compound & symmetry & functional & theoretical band gap [eV] \\
\hline
2H-moly disulfide & #194 & HSE06 & 1.47 \\